Calculated properties

Ti₄Ru₅Ga (P4/mmm) | r²SCAN | electrons per atom (filled shells, Ti 3d) 2.7 | band centre from the Fermi level (filled shells, Ti 3d) -2.49 eV | electrons per atom (filled shells, Ru 4d) 7.4 | band centre from the Fermi level (filled shells, Ru 4d) -2.63 eV | electrons per atom (filled shells, Ga 4s) 1.0 | band centre from the Fermi level (filled shells, Ga 4s) -7.39 eV
HgIrBr₆ (C2/m) | r2SCAN+rVV10 | electrons per atom (filled shells, Hg 5d) 10 | band centre from the Fermi level (filled shells, Hg 5d) -6.32 eV | electrons per atom (filled shells, Ir 5d) 7.4 | band centre from the Fermi level (filled shells, Ir 5d) -2.98 eV | electrons per atom (filled shells, Br 4p) 5.3 | band centre from the Fermi level (filled shells, Br 4p) -2.44 eV